{"compound": "BaZrSe3", "space_group": "Pm-3m", "method": "DFT (r2SCAN)", "Δn (n_e − n_o)": 0.000}
{"compound": "monoclinic magnesium niobium oxide MgNb2O6", "space_group": "P2_1/c, No. 14", "method": "DFT (PBEsol)", "min. optical phonon freq. at Γ (imag. as negative) [cm⁻¹]": 72.37, "average ε_∞": 5.195, "zero-frequency electronic refractive index (directional average)": 2.279}
{"compound": "monoclinic Hf2SSe5Zr", "space_group": "Cm, No. 8", "system": "-1% (001) biaxial strain", "method": "r²SCAN+D3(BJ)", "remark": "without LO-TO splitting", "top zone-centre optical mode [cm⁻¹]": 300}
{"compound": "GdIr2Ga2", "space_group": "I4/mmm", "method": "AM05+U", "cell volume per atom [Å3/atom]": 17.6}